The (11-20) surface of TiNbMo4Ru2 (R-3m) (11.0 Å film) was studied in HSE (remark: doubtful: it includes the strain energy of another functional's geometry), where its E_surf equals 2.65 J/m^2.
the Mg2Zn3S2Te3 (11-20) surface (R3m) (8.4 Å thick film) was studied in PBEsol+U (remark: doubtful: it includes the strain energy of another functional's geometry), where its E_surf equals 0.31 J/m^2.
Within HSE, the BaNiSn (0 0 1) surface (P2_13) (10.3 Å thick film) (remark: doubtful: it includes the strain energy of another functional's geometry) is found to have an E_surf of 0.79 J/m^2.
Within r²SCAN+rVV10, the MnRuIrGe (1 1 0) surface (F-43m) (4.2 Å thick film) (remark: doubtful) is found to have an E_surf of 2.22 J/m^2.